First-principles data

When YSc3O6 (space group R-3) is calculated with MS-B86bl (remark: doubtful), the hole effective mass (harmonic mean over directions) is 2.229 mₑ. When monoclinic ZrPtS$_4$ (zirconium platinum sulfide) (space group P2/m, no. 10) is calculated with r²SCAN+D3(BJ), the hole effective mass (harmonic mean over directions) is 0.638 mₑ. We ran r2SCAN on triclinic Ga$_2$Al$_2$PSb$_3$ (space group P1, no. 1) (ordered P1 structure with 42% unlike-atom pairs) and found that its hole effective mass (harmonic mean over directions) is 0.172 mₑ and its energy relative to the C2 ordering is 10.01 meV atom⁻¹. We ran r2SCAN on ZnS (space group P63mc) (+2.25% uniaxial strain along [1-100], other dimensions held) and found that its hole effective mass (harmonic mean over directions) is 0.576 mₑ, its strain energy per atom is 3.975 meV atom⁻¹ and its applied uniaxial stress (σ > 0 for tension) is 2.978 GPa. Experimentally, unstrained ZnS (phase not stated) has a hole mass of 0.57 m_e (average weighted mass). We ran PBEsol on LiCa2AgCl6 (space group R3) (+2% biaxial strain in the (0001) plane, other dimensions held) (remark: doubtful) and found that its hole effective mass (harmonic mean over directions) is 3.497 mₑ. We ran mBJ on Ag2TeI6 (space group R-3) (remark: doubtful) and found that its hole effective mass (harmonic mean over directions) is 1.051 mₑ. When InAl3P4 (space group P-4m2) is calculated with LDA, the hole effective mass (harmonic mean over directions) is 0.297 mₑ. We ran TASK on trigonal Hf$_3$PtS$_7$Se (space group P3m1, no. 156) and found that its hole effective mass (harmonic mean over directions) is 0.364 mₑ. We ran SG4 on PbSnMg2Se4 (space group R3m) (remark: doubtful: the gap is so narrow that the bands may be inverted) and found that its hole effective mass (harmonic mean over directions) is 0.182 mₑ. When rhombohedral S (pressure: 0.5 GPa) is calculated with r2SCAN, the hole effective mass (harmonic mean over directions) is 2.666 mₑ. We ran PBEsol on triclinic Li$_2$HSbS$_4$ (space group P1, no. 1) (remark: doubtful) and found that its hole effective mass (harmonic mean over directions) is 1.636 mₑ. When triclinic C$_{16}$H$_{10}$ZnN$_4$O$_2$ (space group P$\bar{1}$, no. 2) (pressure: 2 GPa) is calculated with vdW-DF3-opt2, the hole effective mass (harmonic mean over directions) is 1.827 mₑ. We ran PBEsol on orthorhombic BaYLiSSe$_2$ (space group Cmcm, no. 63) (at the lattice parameters of BaScLiSSe$_2$) and found that its hole effective mass (harmonic mean over directions) is 0.440 mₑ. We ran PBEsol on Li3WO3H3 (space group R3) (remark: doubtful) and found that its hole effective mass (harmonic mean over directions) is 3.332 mₑ. When tetragonal BaCaMnO$_4$ (barium calcium manganese oxide) (space group I4mm, no. 107) (uniaxial strain ∥ [001]: +1.5%, transverse dimensions constant) is calculated with PBEsol (remark: doubtful), the hole effective mass (harmonic mean over directions) is 1.732 mₑ. We ran PBEsol on tetragonal AgAlSiTe$_4$ (space group I$\bar{4}$, no. 82) and found that its hole effective mass (harmonic mean over directions) is 0.245 mₑ. When C5H10N10O2 (space group P-1) (at 2 GPa) is calculated with rVV10 (remark: doubtful), the hole effective mass (harmonic mean over directions) is 6.856 mₑ. We ran PBEsol on rhombohedral Mg$_3$ZnSe$_2$Te$_2$ (space group R3m, no. 160) and found that its hole effective mass (harmonic mean over directions) is 0.349 mₑ, its arithmetic mean of the Voigt and Reuss shear moduli is 16.12 GPa, its VRH Young's modulus is 43.20 GPa, its elastic constant C$_{11}$ is 71.69 GPa and its elastic constant C$_{12}$ is 34.00 GPa. When cubic LiTaRhTl intermetallic (space group F$\bar{4}$3m, no. 216) is calculated with EV93 (remark: doubtful), the hole effective mass (harmonic mean over directions) is 0.454 mₑ. When triclinic C$_{20}$H$_{10}$N$_2$ (space group P$\bar{1}$, no. 2) (pressure: 2 GPa) is calculated with r²SCAN+D3(BJ) (remark: doubtful), the hole effective mass (harmonic mean over directions) is 2.414 mₑ. We ran PBEsol on monoclinic In$_2$GaB$_2$N$_5$ (space group Cm, no. 8) (remark: doubtful) and found that its hole effective mass (harmonic mean over directions) is 1.126 mₑ. When Mg3WN4 (space group C2/m) (+1% biaxial strain in the (001) plane, other dimensions held) is calculated with r2SCAN, the hole effective mass (harmonic mean over directions) is 0.837 mₑ, the strain energy per atom is 1.511 meV atom⁻¹ and the direction-averaged in-plane stress σ$_{ip}$ (positive for tension) is 2.267 GPa. We ran rVV10 on dry ice (CO$_2$) (pressure: 4 GPa) (remark: doubtful: two programs disagree under rVV10) and found that its hole effective mass (harmonic mean over directions) is 2.895 mₑ. When monoclinic Cd$_4$Mg$_2$SeTe$_5$ (space group Cm, no. 8) is calculated with N12, the hole effective mass (harmonic mean over directions) is 0.234 mₑ.